Calculated properties

Compound & Symmetry & Case & Theory & m$_{loc}$ (solute) [μB] & Total magnetization change on defect formation [μB] \\
\hline
bcc Fe & Im-3m & W on Fe's site & PBEsol & -0.4 & -2.8 \\